Simulation summary

Formula, Case, Theory, Remark, Vacuum level offset ΔE_vac (positive polar face minus negative polar face) [eV]
polar o-phase (Pca21) Hf0.5Zr0.5O2 (001) film with 6 layers of metal ions and vacuum on both sides, "polar axis c, Hf and Zr in alternate planes, at -1.5% biaxial strain, with 1 × (OH⁻ added on the positive face and H⁺ added on the negative face) per 26 Å² cell", HSE06 on r2SCAN+rVV10 geometries, not checked against measurements; sensitive to the arrangement of H, -0.40
polar o-phase (Pca21) HfO2 (011) film with 8 layers of metal ions and vacuum on both sides, "polar axis c, with 1 × (O replaced by NH) on each face per 37 Å² cell", LDA on r2SCAN+rVV10 geometries, not checked against measurements; it may have no barrier to the lower form; sensitive to the arrangement of H; only metastable, -1.18
polar o-phase (Pca21) ZrO2 (011) film with 6 layers of metal ions and vacuum on both sides, "polar axis c, with 3 H2O taken up on each face and 1 × (H⁺ taken off on the positive face and H⁺ added on the negative face) per 38 Å² cell", PBEsol on r2SCAN+rVV10 geometries, not checked against measurements; sensitive to the arrangement of H, 0.23